Compound  Space group  Case  Functional  Remark  Result
gaseous NO  -  name: nitric oxide  B2GP-PLYP-D3(BJ)//ωB97X-D3(BJ)  -  adiabatic electron affinity 0.06 eV
MoH$_2$ on the Mo/Si-terminated (110) surface of tetragonal MoSi$_2$  -  -  rev-vdW-DF2  this method missed its lab check  formation energy (against Mo(s) and H2(g)) 0.35 eV
V_Si near the SiO$_2$/Si$_{0.75}$Ge$_{0.25}$(001) interface (Si$_{0.75}$Ge$_{0.25}$ pseudomorphic to Si)  -  distance into Si$_{0.75}$Ge$_{0.25}$ from interface 2: 8.9 Å, first coordination shell of 1 Ge and 3 Si  HISS  one site in one model; not converged with the cell's size; the same calculation in HSE06 missed its lab check  transition level above valence band of Si0.75Ge0.25 (+1/0) 0.17 eV
α-PbO2-type TiO2 with 2 Ge for Ti in 8 formula units  -  one quasi-random cell, stress-free  GGA-PBEsol  the same calculation in r2SCAN+rVV10 missed its lab check; these methods wrongly put other TiO2 phases below rutile; the α-PbO2-type cell's phonons weren't tested  energy relative to the rutile phase -31.9 meV per formula unit
bare Ru(0001) versus methylated amorphous SiO2 (a model of SiOCH), with 2.8 Si-CH3 and 1.4 OH per nm²  -  initial uptake of tricarbonyl(trimethylenemethane)ruthenium after the inhibitor 3-hexyne (100 Pa; a layer with a one-molecule gap in each cell wherever it stays), precursor at 10 Pa  transition-state theory on optB88-vdW//r²SCAN+rVV10 (no better than guessing on published processes)  r2SCAN+rVV10 missed its lab check on sticking probabilities; first steps on ideal surfaces, not a film's selectivity; one patch of a glass that a learned potential made; the slab may have a lower form; this approach missed its lab check on selectivity; uptake on Ru(0001) is rough; uptake on SiOCH may be too low  log10 of the uptake rate on Ru(0001) over that on SiOCH (150 °C) -6.9
aqueous conversion of [Sb(H2SiO4)(OH)2(H2O)]⁻ (seesaw, singlet, ligand bound by 1 O, protonated at O ×2) to [Sb(H3SiO4)(OH)3]⁻ (seesaw, singlet, ligand bound by 1 O, protonated at O ×3)  -  balanced by liquid water; ligand, in any protonation state: silicate  PBE0-D3(BJ)/SMD//B3LYP-D4 with no outer waters  not checked against measurements  standard Gibbs energy change at 25 °C -6.1 kJ/mol
β-silicon nitride  -  P atom occupying a Si lattice site ($\mathrm{P_{Si}}$), charge-state-specific ground-state geometry  HSE  not checked against measurements  change in formation energy at a hydrostatic volume change of -1.5% (charge +1, Fermi level at the valence band top) -75 meV; change in formation energy at a hydrostatic volume change of +1.5% (charge +1, Fermi level at the valence band top) 73 meV; change in formation energy at -2% biaxial strain in the (001) plane (charge +1, Fermi level at the valence band top) -122 meV; change in formation energy at +2% biaxial strain in the (001) plane (charge +1, Fermi level at the valence band top) 117 meV; change in formation energy at -1% strain under uniaxial stress along [100] in the most favourable orientation (charge +1, Fermi level at the valence band top) -22 meV; change in formation energy at +1% strain under uniaxial stress along [100] in the most favourable orientation (charge +1, Fermi level at the valence band top) 10 meV
wurtzite AlN with Mg on 25% of the cation sites and Ta on 12.5% of the cation sites  -  (0001) film at -3% biaxial strain, one quasi-random Al30Mg12Ta6N48 cell, single domain  r²SCAN  not checked against measurements  elastic constant C11 343 GPa; elastic constant C12 157 GPa; elastic constant C13 112 GPa; elastic constant C33 313 GPa; elastic constant C44 78 GPa
vapor-phase ligand metathesis of WCl$_5$ with SiH$_2$Cl$_2$ giving WHCl$_4$ and SiHCl$_3$  -  -  transition-state theory with Eckart tunneling on r²SCAN-D4//ωB97X-D3(BJ)  not checked against measurements; strong spin-orbit coupling is left out  log10 of the rate constant in cm³ molecule⁻¹ s⁻¹ (100 °C, high-pressure limit) -23.2; log10 of the rate constant in cm³ molecule⁻¹ s⁻¹ (200 °C, high-pressure limit) -21.5; log10 of the rate constant in cm³ molecule⁻¹ s⁻¹ (300 °C, high-pressure limit) -20.3; log10 of the rate constant in cm³ molecule⁻¹ s⁻¹ (400 °C, high-pressure limit) -19.5
gallium arsenide (GaAs)  F-43m  primary As recoil, T = 0 K, 144 atoms, CN = 4 (Ga), initial velocity along [0.32 -0.48 1], 26° off the PKA→bonded neighbor vector, impact parameter b = 1.1 Å to Ga 2.2 Å ahead  r²SCAN molecular dynamics  not checked against measurements  threshold displacement energy (for any lasting damage) 16.4 eV; threshold displacement energy (for a Frenkel pair, not necessarily of the struck atom) 16.4 eV
Y(MeCp)3 adsorbed on hydroxylated α-Al2O3(0001), with 15.3 bridging OH per nm²  -  non-dissociative adsorption, θ = 0.73 nm⁻²  r²SCAN+rVV10  -  shortest nonbonded distance from adsorbate Y to surface H 3.36 Å; largest change in Y-C bond length on adsorption 0.116 Å; largest change in C-C bond length on adsorption 0.012 Å
Si substituting for Sc at the Σ5 (210)[001] symmetric tilt grain boundary in L12 Al3Sc  -  0.89 solute atoms per nm²  LAK + Landauer transport  the same calculation in r2SCAN missed its lab check on pure metals' clean boundaries; may not be converged  specific resistance added to the clean boundary's 0.31 fΩ m²; specific resistance 1.87 fΩ m²; mean electron reflection probability 51.8 %; Landauer conductance per area 0.2771 ×10¹⁵ S/m²
conversion of the ring species cyclo[C(CH$_2$CH$_3$)CH$_2$CH$_2$CHCHCH]* to cyclo[C(CH$_2$CH$_3$)CH$_2$CHCHCHCH]* with release of H* onto Mo(321)  -  -  harmonic transition-state theory on optB88-vdW//rev-vdW-DF2  the same calculation in rev-vdW-DF2 missed its lab check on barriers  log10 of the forward rate constant in s⁻¹ (200 °C) 9.0; log10 of the forward rate constant in s⁻¹ (300 °C) 9.8; log10 of the forward rate constant in s⁻¹ (400 °C) 10.3; log10 of the backward rate constant in s⁻¹ (300 °C, per site at unit coverages) 4.1; log10 of the reaction probability per collision from the gas (300 °C) 0.0
(110)-oriented silicon in which every top surface atom carries one H atom  -  etch step (*Si)(*SiH)2SiCl + H2O(g) → (*Si)(*SiH)SiCl(OH) + *SiH2 (H2O breaking the Si-Si chain bond), simulation cell of 1.25 nm²  r²SCAN+rVV10  its k-points omit Γ, so the gap may be too wide  highest occupied level of the slab (before the step, relative to vacuum) -5.47 eV; lowest unoccupied level of the slab (before the step, relative to vacuum) -3.39 eV
the aqueous cleavage of the Zn-O bond of Zn(OH)(H2O)2-OZn(OH)(H2O)2 (a cluster model of an oxide of In, Ga, Zn or Sn, such as IGZO or ITO) by H2O2 (keeping its O-O bond)  -  3 further explicit waters, etchant at 1 mol/L, a path on which the metal first binds the new group  PBE0-D3(BJ)/SMD//B3LYP-D4  this method missed its lab check; the change with temperature is unreliable; the metal has fewer neighbors than in many solids, so may react far more easily than its film; the metal may hold too few waters; ωB97M-V's barriers on metals are below measured ones; forms with a further bridge, which can be much lower, were left out  log10 of the Eyring rate per bond in s⁻¹ (80 °C, 1 mol/L of etchant) 7.7
gas-phase formation of ZrClF$_3$ and HF from ZrF$_4$ and HCl by protonolysis  -  -  transition-state theory with Eckart tunneling on r²SCAN-D4//ωB97X-D3(BJ)  the same calculation in ωB97M-V missed its lab check on rates  log10 of the rate constant in cm³ molecule⁻¹ s⁻¹ (100 °C, high-pressure limit) -13.1; log10 of the rate constant in cm³ molecule⁻¹ s⁻¹ (200 °C, high-pressure limit) -13.0; log10 of the rate constant in cm³ molecule⁻¹ s⁻¹ (300 °C, high-pressure limit) -12.9; log10 of the rate constant in cm³ molecule⁻¹ s⁻¹ (400 °C, high-pressure limit) -12.8
amorphous InGaZnO4 (cooled at 3 K/ps)  -  O atom (bonded to 2 In and 1 Zn at 1.88 to 2.05 Å), defect-free, quenched sample 4  r²SCAN  such values missed their lab check; a learned potential made the glass  quadrupole coupling C_Q of ¹⁷O 5.13 MHz; field-gradient asymmetry η 0.33
nonpolar orthorhombic Pbcn polymorph of HfO$_2$ at cation fractions of 12.5% La and 12.5% Ta  -  stress-free, Hf$_{24}$La$_4$Ta$_4$O$_{64}$ SQS supercell, one configuration  r²SCAN+rVV10  not checked against measurements  shortest edge of the pseudocubic cell 5.013 Å; middle edge of the pseudocubic cell 5.198 Å; longest edge of the pseudocubic cell 5.582 Å
boron-doped Al$_{0.75}$Sc$_{0.25}$N, rocksalt phase, doping level 8.33% of cation sites  -  stress-free, Al$_{32}$Sc$_{12}$B$_4$N$_{48}$ SQS supercell, one configuration  r²SCAN+rVV10  the same calculation in HSE06 missed its lab check  calculated band gap (counting any defect levels) 2.26 eV
gas-phase ion-pair dissociation e⁻ + InCl$_2$(NSi$_2$H$_6$) → InCl(NSi$_2$H$_6$)⁺ + Cl⁻ + e⁻  -  -  PBE0-D3(BJ)//ωB97X-D3(BJ)  not checked against measurements  thermochemical threshold energy at 0 K 7.60 eV
Cr at the coincidence interface of Cu(111) with β-Si3N4(0001)  -  one solute atom per 0.50 nm², matched at 9:1 surface cells, rotated by 0°, Si3N4 strained by -0.3% and -0.3%  GGA-PBEsol  the same calculation in r2SCAN missed its lab check; an idealized interface, with no sites tried inside the Si3N4; the conductor would break within itself first; the fracture surfaces are metastable; includes a transfer of charge that parted faces wouldn't have  Rice-Wang change in the work of separation per solute atom (negative if embrittling) (solute on the Si3N4 fracture surface) -0.24 eV
silicon carbide (SiC)  P6$_3$mc  single Shockley fault with Zhdanov notation (3,1) on (0001), 4H polytype, Zhdanov notation read towards the Si face, 3% tensile strain normal to the plane, work against the constant normal stress included  HSE06 on r²SCAN geometries  -  step in an electron's potential energy across the fault (going towards the cation face) -0.004 eV
gas-phase reaction e + IrCl(PF$_3$) → PF$_3$⁺ + IrCl + 2e  -  -  B2GP-PLYP-D3(BJ)//ωB97X-D3(BJ)  not checked against measurements  thermochemical threshold energy at 0 K 13.79 eV
α-cristobalite SiO2(101) with 4.9 single silanols per nm²  -  reaction O-SiMe3* + O → O-SiMe2(CH2)* + OH (hydrogen abstraction by a radical; following O-H* + SiMe3(NMe2) → O-SiMe3* + HNMe2; the grafted Si is bonded to one O of the surface), 1.63 nm² cell  r²SCAN+rVV10  -  O-H distance at the transition state (a bond that the reaction forms) 1.36 Å; C-H distance at the transition state (a bond that the reaction breaks) 1.20 Å; lower bound on the transition state's imaginary frequency 280 cm-1
Cu  Fm-3m  cleavage through a sheet of Te on Cu sites in the (111) plane, 4.52 Te per nm² or 1 per 4 primitive cells of the plane, neutral cell, cut between atomic planes 2.06 Å apart, with Te in the crystal before cleaving  r²SCAN  -  Bader charge of Te -0.08 e; shortest Te-Cu distance 2.527 Å; expansion normal to the sheet 0.35 Å
amorphous In-Ga-Zn oxide (In:Ga:Zn = 1:2:1)  -  nearest metal to an H on metal at interstitial H (charge -1)  HSE06 ΔSCF on r²SCAN geometries  not checked against measurements; a learned potential made the glass; most sites include a lasting rearrangement of the glass; most sites probably have a lower form  scatter (1σ) of the core-level Ga 2p binding-energy shift (over 5 sites where that is Ga) 0.33 eV; scatter (1σ) of the core-level Zn 2p binding-energy shift (over 8 sites where that is Zn) 0.26 eV
rock-salt MgO with 2 Be for Mg in 16 formula units  -  one quasi-random cell, (001) film clamped to the lattice of NbN, space group P1, pseudocubic axes a ≤ b, single domain at 0 K and fixed strain  GGA-PBEsol  the same calculation in r2SCAN+rVV10 missed its lab check; r2SCAN+rVV10 misses the rise in permittivity seen in real (Be,Mg)O films  mean static permittivity 14.1; static permittivity normal to the film 7.97; static permittivity along a 17.0; static permittivity along b 17.3; static permittivity along c 7.98
a vacancy of P in free-standing monolayer phosphorene  -  -  dielectric-dependent range-separated hybrid r²SCAN  such values missed their lab check  transition level above valence band (0/-1) 1.35 eV; transition level below conduction band (0/-1) 0.80 eV; transition level relative to the vacuum level (0/-1) -4.41 eV
atomic O adsorbed on fluorinated monoclinic HfO2(-111), with 18.3 F per nm²  -  coverage of 0.76 × 10¹⁴ cm⁻²  RPBE-D3//r²SCAN+rVV10  not checked against measurements; the surface is metastable, as it has a lower form; a bond of the surface opens  adsorption energy (negative if bound) -1.68 eV; adsorption energy (against half a free O2 molecule) 1.21 eV
CH$_2$C(C)C(CH$_2$)O/Ru(10-11) adsorption system  -  -  RPBE//rev-vdW-DF2  the same calculation in rev-vdW-DF2 missed its lab check  formation energy (against CH4(g), H2O(g) and H2(g)) 6.33 eV
vacancy on an inner site of N in free-standing monolayer WSi2N4  -  -  r²SCAN+rVV10 with spin–orbit coupling  such values missed their lab check  transition level above valence band (-1/-2) 2.61 eV; transition level below conduction band (-1/-2) -0.38 eV; transition level relative to the vacuum level (-1/-2) -2.61 eV
gas-phase oxidative addition Rh(C2H4)(acac) + SiH2Cl2 → Rh(SiH2Cl)(C2H4)(acac)Cl  -  acac: acetylacetonate  transition-state theory with Eckart tunneling on PW6B95-D3(BJ)//ωB97X-D3(BJ)  the same calculation in ωB97M-V missed its lab check on rates; in ωB97M-V at 300 °C it's limited by collisions, so only an upper bound; overstated, as the saddle lies below the reactants; may be far slower at low pressure  log10 of the rate constant in cm³ molecule⁻¹ s⁻¹ (100 °C, high-pressure limit) -9.6; log10 of the rate constant in cm³ molecule⁻¹ s⁻¹ (200 °C, high-pressure limit) -9.5; log10 of the rate constant in cm³ molecule⁻¹ s⁻¹ (300 °C, high-pressure limit) -9.5; log10 of the rate constant in cm³ molecule⁻¹ s⁻¹ (400 °C, high-pressure limit) -9.7